First-principles data

monoclinic GaInO3 (Cm, No. 8); DFT (PBEsol); average of the 4 shortest interatomic distances from the In site 2.096 Å
In5AlSb6 (Cm); DFT (PBEsol); average of the 4 shortest interatomic distances from the In site 2.817 Å
Sc2In3BN6 (Cm); DFT (PBE); average of the 4 shortest interatomic distances from the In site 2.188 Å
monoclinic In2Ca3N4 (C2/c, No. 15); DFT (PBE); average of the 4 shortest interatomic distances from the In site 2.216 Å